Calculated properties

GGA-PBEsol run on LaCa₄ [R-3m, rhombohedral] finished: N(E) within ~0.2 eV of E_F = 1.475 states/eV per atom, polycrystalline shear modulus in the Voigt-Reuss-Hill approximation = 9.45 GPa, polycrystalline Young's modulus (Hill) = 24.46 GPa, elastic constant C11 = 38.12 GPa, elastic constant C12 = 12.80 GPa, elastic constant C13 = 10.39 GPa
r²SCAN+SOC run on ZnAuLaCa (110) surface [F-43m, cubic], film thickness 10.3 Å finished: N(E) within ~0.2 eV of E_F = 0.765 states/eV per atom
HSE06 hybrid DFT run on Ir₅VNb₄ (110) surface [P4/mmm, tetragonal], film thickness 6.0 Å finished: N(E) within ~0.2 eV of E_F = 0.675 states/eV per atom
SG4 run on W₂Nb₅Ta (100) surface [I4/mmm, tetragonal], film thickness 11.4 Å finished: N(E) within ~0.2 eV of E_F = 1.061 states/eV per atom
WC run on In₂Ni₂Sr (001) surface [C2/m, monoclinic], film thickness 9.6 Å (remark: doubtful) finished: N(E) within ~0.2 eV of E_F = 0.787 states/eV per atom
r2SCAN meta-GGA run on Cu₂Au₃Pd₃ (100) surface [Immm, orthorhombic], film thickness 9.8 Å finished: N(E) within ~0.2 eV of E_F = 0.420 states/eV per atom
SOGGA run on Cu₈Si (101) surface [I4/mmm, tetragonal], film thickness 13.1 Å finished: N(E) within ~0.2 eV of E_F = 0.297 states/eV per atom
HISS run on MnCr₅Ta₆ (001) surface [Immm, orthorhombic], film thickness 19.4 Å finished: N(E) within ~0.2 eV of E_F = 0.650 states/eV per atom
HISS run on Zn₂Ti₃N (001) surface [P4₁32, cubic], film thickness 5.1 Å finished: N(E) within ~0.2 eV of E_F = 0.580 states/eV per atom
r2SCAN meta-GGA run on Rh₃Sr₂Sb₄ [Fmmm, orthorhombic] finished: N(E) within ~0.2 eV of E_F = 0.580 states/eV per atom
BEEF-vdW run on Ga₂Ca₃Ge₂ [Immm, orthorhombic] finished: N(E) within ~0.2 eV of E_F = 0.259 states/eV per atom
HSE06 hybrid DFT run on NiPtO₂, (11-20)-cut slab, thickness ≈ 7 Å, indices referred to the ordered cell, Hg substituted for the outermost Ni (remark: doubtful: the cells may be in different spin or electronic states, so their differences needn't come from the stated change) finished: N(E) within ~0.2 eV of E_F = 0.196 states/eV per atom
rVV10 run on Ti₂SbTe₂ [R-3m, rhombohedral], two-dimensional (2D) nanosheet, 3 ML finished: N(E) within ~0.2 eV of E_F = 0.737 states/eV per atom
rev-vdW-DF2 run on PuOI [P4/nmm] (remark: doubtful) finished: N(E) within ~0.2 eV of E_F = 2.039 states/eV per atom, degree of spin polarisation around E_F = 100 %
optB88-vdW run on Al₂AsSb (010) surface [R-3m, rhombohedral], film thickness 5.7 Å finished: N(E) within ~0.2 eV of E_F = 0.707 states/eV per atom
WC run on Sn₄VSe₁₀ [C2/m, monoclinic], two-dimensional (2D) nanosheet, 1L finished: N(E) within ~0.2 eV of E_F = 0.328 states/eV per atom, degree of spin polarisation around E_F = 54.39 %, largest local spin magnetic moment μ_spin = 1.045 μB